DFT results

Cl-passivated 2×1 Si(100) surface with each dimer atom capped by a single Cl, one impact of a neutral 5 eV F atom, incident along the normal, on a line that passes 1.91 Å from Si 1.2 Å below the top and 0.14 Å from Si 2.5 Å below the top, slab at 0 K by r²SCAN molecular dynamics (remark: one trajectory, not a mean) => F projectile depth at deepest penetration (from the topmost host atom, positive downward) 1.24 Å, closest approach d_min of the incident particle to any Cl atom 2.58 Å, closest approach d_min of the incident particle to any Si atom 1.37 Å